Simulation summary

The (0001) surface of Cs [P63/mmc] (4.4 Å film) was studied in LDA, where its surface energy per unit area equals 0.1 J m-2.

Within PBE, rutile tin(IV) oxide (100) (12.1 Å film) is found to have a surface energy per unit area of 1.1 J m-2.

The (010) surface of CoPtNiAl3 [Amm2] (4.1 Å film) was studied in PBEsol, where its surface energy per unit area equals 1.9 J m-2.

Within r2SCAN, Ca3Cu2O4Cl2 (101) [I4/mmm] (3.8 Å film) (remark: doubtful: it includes the strain energy of another functional's geometry) is found to have a surface energy per unit area of 0.9 J m-2.